DFT results

HSE06 predicts that Al$_{2}$Ga$_{3}$P$_{3}$As$_{2}$ (space group R3m) has a computed band gap of 1.92 eV.